Q: What does r²SCAN+rVV10 give for CuBi (Pmma) (remark: metallic, and in good metals electrons carry most of the heat)?
A: The bulk over shear modulus is 3.25, the longitudinal sound speed is 2.54 km/s, the transverse sound speed is 1.19 km/s, the mean sound speed is 1.34 km/s, the Debye temperature is 143 K and the minimum lattice thermal conductivity is 0.35 W/(m K).

Task: estimate the r2SCAN result for trigonal strontium calcium silicide SrCaSi4 (P-3m1).
Answer: volume 22.4 Å³/atom

Q: What does r²SCAN+rVV10 give for Na2InAlS4 (I-4)?
A: The mean electron mass is 0.35 m_e.

Q: What does r2SCAN give for trigonal BaSr3Al8 intermetallic (P3m1)?
A: The interband ε2 (0.5 eV) is 84, the interband ε2 (0.75 eV) is 57, the interband ε2 (1 eV) is 36, the interband ε2 (1.25 eV) is 28, the interband ε2 (1.5 eV) is 20 and the interband ε2 (2 eV) is 15.

Task: estimate the r²SCAN+U+rVV10 result for trigonal thallium calcium manganese bromide TlCaMnBr6 (P-3).
Answer: electrons per atom (filled shells, Tl 6s) 1.6, band centre from the valence band top (filled shells, Tl 6s) -4.22 eV, electrons per atom (filled shells, Tl 6p) 1.1, electrons per atom (filled shells, Mn 3d) 5.2, band centre from the valence band top (filled shells, Mn 3d) -3.33 eV and electrons per atom (filled shells, Br 4p) 5.5

Q: What does r²SCAN+U give for triclinic rubidium potassium neptunium oxide Rb2KNp2O7 (P-1)?
A: The volume is 17.5 Å³/atom.

Q: What does r²SCAN+U+rVV10 give for triclinic rubidium calcium iron bromide RbCaFe2Br8 (P-1)?
A: The energy of formation is -1.30 eV/atom.

Q: What does r²SCAN+U give for tetragonal magnesium nickel iron oxide Mg30NiFeO32 (P4/mmm)?
A: The field gradient Vzz (Ni) is 0.176 ×10²¹ V/m², the field gradient's asymmetry (Ni) is 0.00, the quadrupole coupling size (Ni) is 0.689 MHz, the highest NQR line (Ni) is 0.345 MHz, the field gradient Vzz (Fe) is 18.7 ×10²¹ V/m² and the field gradient's asymmetry (Fe) is 0.00.

Q: What does r2SCAN give for tetragonal Fe3Ir intermetallic (P4/mmm)?
A: The mean Bader basin volume (Fe) is 10.9 Å³ and the mean Bader basin volume (Ir) is 18.3 Å³.

Q: What does r²SCAN+U give for InGaMo2O8 (P-3m1)?
A: The nearest neighbours (Mo–O) is 1.72 Å, the nearest neighbours (Ga–O) is 1.95 Å and the nearest neighbours (In–O) is 2.90 Å.

Q: What does r²SCAN+rVV10 give for triclinic sodium gold iodide NaAuI6 (P-1)?
A: The electrons per atom (filled shells, Au 5d) is 9.4, the band centre from the valence band top (filled shells, Au 5d) is -4.05 eV, the electrons per atom (filled shells, I 5p) is 5.2 and the band centre from the valence band top (filled shells, I 5p) is -1.77 eV.

Q: What does r²SCAN+rVV10 shifted to the HSE06 gap give for trigonal BaTlBi intermetallic (P3m1)?
A: The refractive index at 589 nm (across c) is 4.07 and the refractive index at 589 nm (along c) is 3.80.